1. PbCaZr₂O₆ (P4/mmm, tetragonal): HSE06@PBE calculated direct gap E_g,dir 4.557 eV
2. ZrCl4 (P2/c), -2.4% biaxial strain in the (010) plane: DFT (LDA) calculated direct gap E_g,dir 3.458 eV